Computed values

compound, space group, system, theory, result
Nb3Si2, P4/mbm, "point defect Sc(Nb) (6-fold site), 1 in 18", r²SCAN, a-axis lattice constant 6.743 angstrom; lattice parameter c 3.516 angstrom; average of the 6 shortest interatomic distances from the doping site 2.677 angstrom; relative change in mean atomic volume 0.647 %
V5PtC2, Immm, -, GGA-PBEsol, DOS within ~0.4 eV of EF 0.867 states/eV per atom; GH 90.43 GPa; polycrystalline Young's modulus (Hill) 243.3 GPa; polycrystalline Poisson's ratio ν (Hill average) 0.345; vL (polycrystal) 6.602 km s⁻¹; polycrystalline shear wave velocity 3.209 km s⁻¹